At the DFT-PBEsol level, InGa7 (I4/mmm) (remark: doubtful: the cell and its end members may not have kept one structure) shows an energy of mixing from In and Ga in the I4/mmm structure of 27.26 meV/atom.
At the HISS level, InGa (Cmmm) (remark: doubtful: it includes the strain energy of another functional's geometry) shows an energy of mixing from In and Ga in the I4/mmm structure of 34.71 meV/atom.